- HgTlN3O6 in R3, No. 146: vdW-DF-cx (remark: doubtful) directionally averaged hole effective mass (harmonic mean) 1.458 m₀
- C32H30O8S2 in P-1: DFT-LDA directionally averaged hole effective mass (harmonic mean) 4.922 m₀
- C6H10Cl4N4Pt in P-1, No. 2, at 2 GPa: r2SCAN+rVV10 (remark: doubtful) directionally averaged hole effective mass (harmonic mean) 3.233 m₀
- SrLu2HfO6 in R-3, +2% biaxial strain in the (0001) plane, other dimensions held: r²SCAN (remark: doubtful) directionally averaged hole effective mass (harmonic mean) 3.320 m₀
- Ba3SnO5 in P-43m, No. 215: GGA-PBEsol (remark: doubtful) directionally averaged hole effective mass (harmonic mean) 1.034 m₀
- BaLa2SnO6 in R-3, No. 148: SG4 directionally averaged hole effective mass (harmonic mean) 1.124 m₀, G_Hill 39.52 GPa, Hill Young's modulus E_H 103.2 GPa, elastic tensor component C11 187.8 GPa, elastic tensor component C12 92.94 GPa
- brannerite-type zinc metavanadate, uniaxially strained by -1% along [001]: mBJ directionally averaged hole effective mass (harmonic mean) 1.499 m₀
- AlB2N3 in Cm, at 3 GPa: DFT-LDA (remark: doubtful) directionally averaged hole effective mass (harmonic mean) 1.064 m₀
- C24H28N2O4 in C2/c, at 1 GPa: optB88-vdW directionally averaged hole effective mass (harmonic mean) 3.463 m₀
- Cd3ZnTe2Se2 in Pm, No. 6, P1 atomic arrangement with 58% mixed pairs: GGA-PBEsol directionally averaged hole effective mass (harmonic mean) 0.140 m₀, ΔE vs. C2 order 6.238 meV atom⁻¹
- Ba2Ag2ZnO2S2 in I4/mmm, No. 139: LDA+U directionally averaged hole effective mass (harmonic mean) 0.454 m₀
- Li2HCl in R-3m, No. 166, biaxial ε_∥ = +3%, (0001) plane: vdW-DF-cx directionally averaged hole effective mass (harmonic mean) 0.857 m₀, energy difference ΔE with respect to the unstrained lattice 5.641 meV atom⁻¹, direction-averaged in-plane stress σ_ip (positive for tension) 2.240 GPa